Computed values

DFT-PBEsol predicts that Si2CGe (I-42d) ((001)-plane biaxial strain: +1%) has a calculated Eg of 0.24 eV.
DFT-PBE gives CaIn (Pm-3m) (uniaxial ε_[111] = +2%, ε⊥ = 0) a calculated Eg of 0.00 eV.
HSE06@PBE gives C2Si (Imm2) a calculated Eg of 2.09 eV.
DFT-PBE gives PbCdSnTe3 (Cm) (+4.5% uniaxial strain along [100]) a calculated Eg of 0.00 eV.